formula  system  theory  ⁶⁹Ga quadrupole coupling constant [MHz]  Voronoi spin population of the atom [electrons]
hexagonal GaN  defect pair of substitutional scandium on the gallium site and substitutional manganese on the gallium site, charge +1, spin 3/2, about Cs symmetry, nucleus: Ga with 4 N at 1.93 to 2.01 Å, 3.2 Å from the atom with the most spin, mean of 2 alike  DD-PBE0 on HSE06 geometries  19.4  0.007